GGA-PBEsol run on Ni3Zn3Ge2 (space group Pm), +1.5% biaxial strain in the (001) plane finished: density of states within about 0.2 eV of the Fermi energy = 0.400 states/eV per atom, strain energy = 2.942 meV atom⁻¹, mean in-plane stress (negative in compression) = 2.561 GPa